Compound & Space group & Theory & Result \\
\hline
BaMg2N2 & P-3m1 & PET-OMat-S+D3(BJ) (machine-learned potential) & κl,avg (300 K) 5.415 W/mK; 300 K lattice thermal conductivity (LTC) transverse to the c axis 6.390 W/mK; lattice thermal conductivity parallel to c (300 K) 3.466 W/mK; isotropic average of the lattice thermal conductivity tensor at room temperature in the absence of isotopic disorder 5.476 W/mK \\
Ag2CaSiTe4 & I-42m & MACE-MPA-0 (machine-learned potential) & atomic volume 33.8 Å³ per atom \\